Within PBEsol on HSE06 geometries, a substitutional Se impurity at the O site in monoclinic zirconium dioxide (charge -1, spin 1/2, on the O site with 3 Zr at a mean 2.09 Å, about C1 symmetry, nucleus: O with 4 Zr at 2.14 to 2.22 Å, 2.16 Å from the atom with the most spin) is found to have a Fermi contact hyperfine coupling a_iso of ¹⁷O of 1.97 MHz, a ¹⁷O dipolar hyperfine coupling T (A∥ = a_iso + 2T) of -2.34 MHz, a ¹⁷O quadrupole coupling constant of -0.84 MHz and an atomic spin population (Voronoi partitioning) of 0.032 electrons. Ga on Al's site next to Mg on Al's site in θ-Al2O3 [C2/m] (charge 0, spin 1/2, on the Al site with 4 O at a mean 1.77 Å and the Al site with 6 O at a mean 1.93 Å, about C1 symmetry, nucleus: O with 3 Al at 1.77 to 1.87 Å, 2.65 Å from the atom with the most spin) was studied in DD-PBE0 on HSE06 geometries (remark: HSE06, which gave the structure, may spread the hole too far), where its Fermi contact hyperfine coupling a_iso of ¹⁷O equals -9.62 MHz, its ¹⁷O dipolar hyperfine coupling T (A∥ = a_iso + 2T) equals -7.37 MHz, its ¹⁷O quadrupole coupling constant equals 4.01 MHz and its atomic spin population (Voronoi partitioning) equals 0.039 electrons.